Calculated properties

crystal; space group; system; theory; remark; result
wet-chemical oxidation of silicon by an aqueous NH₃/H₂O₂ mixture as modeled at the Si-Si bond of the Si(SiH₃)₂F-SiH₃ cluster; -; nonconcerted oxidation, 3 additional explicit H₂O, 1 M preformed etchant complex; ωB97M-V/SMD//B3LYP-D4; "this method missed its lab check; the change with temperature is unreliable"; "Gibbs free energy barrier at 80 °C (largest rise from the reactants or any preceding minimum) 44.1 kJ mol⁻¹; log10(k_Eyring/s⁻¹) per bond at 80 °C with 1 mol/L pre-associated etchant 6.3"
a 6-layer stack of WSe2 in AbA BcB AbA BcB CaC AbA stacking; -; sites lettered from the bottom, anions in capitals; optB86b-vdW; not checked against measurements; "E_VBM − E_vac (top side) -5.127 eV; E_CBM w.r.t. the vacuum above the top surface -4.086 eV"
anatase-type TiO₂ with Ti-site co-doping by 1 In and 1 P per 16 formula units; -; zero-stress geometry in Pm, lowest-energy atomic arrangement found, directions of the perfect anatase cell, taking a ≤ b; PBEsol; "not checked against measurements; the cell is polar, so this may be a frozen ferroelectric's response; includes local shifts around the defects"; formal-charge ionic polarization 9.1 μC/cm²
amorphous 3:2:1 indium-gallium-zinc oxide; -; "Zn atom (neighbours O at 1.87, 1.89 and 2.01 Å; nearest metal Zn at 3.18 Å; 2.47 Å from the defect) at an O vacancy (charge +2; the missing O was bonded to 1 In, 1 Ga and 2 Zn; nearest metals Ga at 2.3 Å, Zn at 2.3 Å, Zn at 2.5 Å, In at 2.6 Å and Zn at 3.1 Å)"; HSE06 on r2SCAN geometries; "such values missed their lab check; a learned potential made the glass"; "⁶⁷Zn NMR quadrupolar coupling parameter C_Q 50.1 MHz; quadrupolar asymmetry parameter η_Q 0.54"
a shorted capacitor of polar (Pca21) Hf0.5Zr0.5O2 (001) between O-ended RuO2(100) electrodes; -; 8 cation planes thick, ordered alloy, rutile RuO2 strained to fit the film, abrupt single-domain model, polarization counted from cubic fluorite, with 1/2 O added for each outermost cation at its top interface, at the bottom electrode; RPBE on r2SCAN+rVV10 geometries; "the same calculation in r2SCAN+rVV10 missed its lab check; sensitive to spin; includes any change in the interface's bonding"; Δφ_Bn on switching P from pointing toward the electrode to pointing away from it 1.27 eV
monoclinic hafnium(IV) oxide; P2₁/c; Mg_Hf–V_O complex, O site surrounded by 3 Hf atoms averaging 2.08 Å away, m_tot(q = 0) = 0 μB, m_tot(q = -1) = 1 μB, q = 0 not in its ground-state configuration; r²SCAN; this method missed its lab check; "charge-state transition level (0/−) referenced to the VBM 3.60 eV; charge-state transition level (0/−) under the CBM 0.98 eV"
single Sc atom on freestanding 1H-WSe₂ monolayer with two adjacent Se column vacancies (four Se atoms missing); -; adsorption geometry, 77-atom sheet under periodic boundary conditions; HSE06+rVV10 on r2SCAN+rVV10 geometries; -; "E_HOMO − E_vac (atom side) -4.87 eV; E_LUMO − E_vac (atom side) -3.93 eV"
interstitial H near the interface of HfO2/SiO2 on Si(001); -; 2.8 Å into the amorphous SiO2 from interface 3, the second interface of SiO2 with HfO2, bonded to 1 O at charge +1, bonded to 1 Hf at charge -1; TASK; "one site in one model; shallow levels aren't counted"; "thermodynamically stable charge state with the Fermi level at the Si valence band maximum 1 e; stable charge state at the Si CBM -1 e"
Ge(100)-(2×1):Br with one Br per dimer atom; -; etch step Br2(g) → Br (on a further Ge) + Br (on the site's neighbour Ge and the site's own Ge), with the surface's Ge-Ge (the named bond) parted (the first reaction of Br2 near the Ge-Ge back bond of (*Ge)2(*GeBr)GeBr), 1.28 nm² supercell; r2SCAN+rVV10; -; "ΔZPE‡ (relative to the adsorbed state) -0.01 eV; transition-state ZPVE relative to that of the separated reactants 0.00 eV; ZPE correction to the reactant adsorption energy 0.01 eV; vibrational zero-point correction to the product energy with respect to the infinitely separated reactants 0.02 eV"
amorphous In-Zn-O with In:Zn = 2:1; -; "In atom (bonded to 6 O; 3.81 Å from the defect) at interstitial H (charge -1; as H on metal; nearest metals Zn at 1.7 Å, In at 1.9 Å, Zn at 2.8 Å, Zn at 3.0 Å and Zn at 3.4 Å)"; LAK on r2SCAN geometries; "such values missed their lab check, which had only other elements; a learned potential made the glass; usually not the lowest form at this charge; includes a lasting rearrangement of the glass"; ¹¹⁵In quadrupolar coupling constant C_Q -169 MHz
CH₃CH₂I* → CH₃CHI* + H* on Rh(111) already carrying 3.0 × 10¹⁴ CH₂CHCH₂/cm²; -; 1.01 nm² surface supercell; harmonic transition-state theory on optB88-vdW//rev-vdW-DF2; "the same calculation in rev-vdW-DF2 missed its lab check on clean surfaces' barriers; the barrier may be too high, as the path starts above the reactants' lowest state"; "log10 k_f(200 °C) in s⁻¹ 2.1; log10 k_f(300 °C) in s⁻¹ 3.9; log10 k_f(400 °C) in s⁻¹ 5.1"
free-standing 4-cation-layer (101̄0) slab of hexagonal P-3m1 La₂O₃; -; 2×1 slab supercell, top and bottom each binding 5 H₂O per 48 Å² cell, (hkl) in the 3.9 × 3.9 × 6.1 Å setting; one-shot HSE06 on r2SCAN+rVV10 orbitals and geometries; "the same calculation in r2SCAN+rVV10 missed its lab check; the bare film is only metastable"; binding energy per adsorbed H₂O relative to the pristine film (negative for favorable binding) -1.325 eV
monoclinic-phase ZrO₂(1̄11) after hydroxylation, with 2.3 nm⁻² terminal OH, 2.3 nm⁻² bridging OH and 2.3 nm⁻² H₂O; -; etch step *Zr + *OH + HF(g) + NH3(g) → *Zr-F + H2O(g) + NH3(g) (HF turning OH into H2O, with NH3 as the proton's relay), 1.33 nm² supercell; r2SCAN+rVV10; not checked against measurements; "energy change on co-adsorbing the two unreacted molecules (negative means bound) -2.19 eV; reaction energy from separated reactants to separated products -0.29 eV; reaction energy ΔE at the most favourable site found (isolated reactants to isolated products) -0.51 eV"
gaseous Ga(acac)3; -; name: tris(acetylacetonato)gallium; G0W0@ωB97X-D3(BJ)//ωB97X-D3(BJ); not checked against measurements; "binding energy of occupied level 26, counted from the highest, with levels of like energy grouped 23.7 eV; binding energy of occupied level 27, counted from the highest, with levels of like energy grouped 24.6 eV; binding energy of occupied level 28, counted from the highest, with levels of like energy grouped 24.6 eV; binding energy of occupied level 29, counted from the highest, with levels of like energy grouped 25.1 eV; binding energy of occupied level 30, counted from the highest, with levels of like energy grouped 25.2 eV; binding energy of occupied level 31, counted from the highest, with levels of like energy grouped 31.1 eV"
the reaction SiH3Cl* → SiH2Cl* + H* on Si-terminated C54-TiSi2(111) precovered with 3.7 N(CH3)2 per nm²; -; 1.36 nm² cell; harmonic transition-state theory on r2SCAN+rVV10//rev-vdW-DF2; "the same calculation in rev-vdW-DF2 missed its lab check on clean surfaces' barriers; an adsorbed state may be short-lived; it may split as it lands; no saddle, as the path falls straight to the products"; "log10 k_f(200 °C) in s⁻¹ 10.2; log10 k_f(300 °C) in s⁻¹ 10.2; log10 k_f(400 °C) in s⁻¹ 10.3"
a W vacancy near the interface of amorphous HfO2 on monolayer WS2; -; 3.1 Å into the monolayer WS2 from interface 2, at a site bonded to 6 S; TASK; "one site in one model; a metastable level in HSE06; the carrier is trapped on other atoms nearby; the same calculation in HSE06 missed its lab check"; defect level (0/-1) above the valence band edge of monolayer WS₂ 0.74 eV
SiF₃-C₆H₅ cluster (modelling a low-k film, as deposited or after a plasma) undergoing Si-C bond cleavage by F⁻ in water; -; plus 3 explicit H2O, etchant conc. 1 M, proceeding associatively; PBE0-D3(BJ)/SMD//B3LYP-D4; "this method missed its lab check; the change with temperature is unreliable"; log10 of the per-bond transition state theory rate in s⁻¹ at 80 °C in 1 M etchant -4.0
AlN:Mg,Hf (16.7 and 16.7 cat%, respectively), layered hexagonal structure with the layers fixed flat; -; +2% biaxial strain relative to the wurtzite phase's (0001) plane, one Al₃₂Mg₈Hf₈N₄₈ SQS cell; HSE06 on r2SCAN+rVV10 geometries; this method missed its lab check; calculated bandgap (counting any defect levels) 1.99 eV
wurtzite GaN; P63mc; Ge on Ga's site next to Mn on Ga's site, in its lowest form at each charge; HSE06; "the pair may not be bound; not checked against measurements"; "charge-state transition level (2+/+) referenced to the VBM 0.47 eV; pressure coefficient of the (+2/+1) transition level relative to the valence band maximum 5 meV/GPa; d[E_C − ε(+2/+1)]/dP 33 meV/GPa"
MgO; Fm-3m; Li on Mg's site next to N on O's site, charge 0, spin 1, about C2v symmetry, nucleus: N with 5 Mg at 2.19 to 2.25 Å and 1 Li at 2.28 Å, part of the defect and with the most spin; HSE06; -; N_p↑ − N_p↓ in the atom's PAW sphere 1.057 electrons
4H-carborundum; P6₃mc; Cl_C–V_Si complex, hexagonal C site plus cubic (k) Si site, M(q = 0) = 1 μ_B, M(q = -1) = 0 μ_B; r²SCAN; such energies were too low in their lab check; "vertical emission energy for radiative capture of an electron by the defect in charge state 0 0.70 eV; E_abs for electron photoemission to the conduction band from q = -1 (vertical) 1.32 eV; E_em^vert (h⁺ capture, initial q = -1) 1.29 eV; vertical photoionization energy for hole emission from charge state 0 1.91 eV"
reaction Rh(acac)3* → Rh(CH3C(O)CC(CH3)O)(acac)2* + H* on Al/Rh-terminated RhAl(110); -; acac: acetylacetonate; rev-vdW-DF2; "this method puts whole depositions too far uphill; the surface itself rearranges; close to its periodic image, so may depend on the cell's size"; reaction energy at infinite separation of the adsorbed species -1.89 eV
ditantalum carbide; P3̄m1; potassium diffusion via vacancies, at a Ta lattice site with a paired Ta vacancy, rich limits bounded by the pure elements or by spontaneously forming vacancies, no competing compounds included; PBEsol on r2SCAN geometries; "the same calculation in r2SCAN missed its lab check; diffusion in real samples may be far faster"; "diffusion activation energy at the equilibrium vacancy concentration under Ta-rich conditions 7.75 eV; diffusion activation energy at the equilibrium vacancy concentration under C-rich conditions 6.75 eV"
(100) surface of β-ZrF₄; -; ligand transfer F* + Al(C2H5)3 → C2H5* + AlF(C2H5)2, which hands C2H5 to a top Zr atom (originally bonded to 6 F), surface unit cell of 1.54 nm²; RPBE//r2SCAN+rVV10; "r2SCAN+rVV10 missed its lab check on barriers; a higher saddle may lie on the way; a lower path may exist; the product has a lower form"; overall energy barrier, desorption included (largest energy rise from any state to any later state) 1.05 eV